DFT results

[r2SCAN+rVV10] galena (PbS) in Fm-3m, interstitial Pd: net atomic charge of Pd from Bader analysis, defect charge state 0 = -0.12 e